First-principles data

[r²SCAN on r²SCAN+rVV10 geometries] amorphous MgSiO3, reaction Si-O + HCl → Si-Cl + H-O of one molecule with one Si-O bond, at one 1.73 Å bond picked as typical, with the attacked Si bonded to 4 O, and the leaving O to 2 Si and 1 Mg at angles of 120° and 132° to the bond (remark: the same calculation in r2SCAN+rVV10 missed its lab check on reaction energies; a learned potential made the glass; other bonds change too; the search is unsure in glasses with a metal; the molecule falls apart with no barrier): energy of the product minus that of the free molecule plus the empty glass = 1.14 eV
[r2SCAN] 4H-SiC in P63mc, Be on Si's site, 4H polytype, charge -2, C3v symmetry, local vibrational mode: the 2nd highest of 3, mostly of atoms other than the defect's Be, in a phonon gap (remark: its lab check passed, but had no case like this): ω_harm = 657 cm-1, harmonic vibrational frequency with carbon-13 substituted for carbon-12 at a neighbouring site 1.91 Å from the defect's beryllium atom = 647 cm-1